Calculated properties

We ran optB88-vdW//rev-vdW-DF2 on atomic Cl on the (110) facet of RhAl terminated by both Al and Rh, precovered with 6.9 Al(CH$_{3}$) per square nanometre (1.01 nm² of surface per periodic cell) (remark: the same calculation in rev-vdW-DF2 missed its lab check on clean surfaces; the layer rearranges into a higher form than its reference, and a lower one may exist) and found that its binding energy to the surface (negative if bound) is -2.82 eV and its E$_{ads}$ − E$_{ads}$(clean surface), positive if weaker is 0.68 eV.